{"formula": "substitutional nitrogen on the oxygen site with additional hydrogen in the vicinity of the amorphous Al2O3/bixbyite In2O3(001) interface", "case": "distance to interface 1: 7.2 Å, bixbyite In2O3 side", "xc": "HISS", "remark": "one site in one model; shallow levels aren't counted; the passivant doesn't stay bonded at the defect; a nearby site is lower; a lower state of another sort isn't counted; includes a wider rearrangement of the stack; a more oxidized form may be more stable; its depth differs with its charge", "stable charge with the Fermi level at the VBM of bixbyite In2O3 [e]": 6}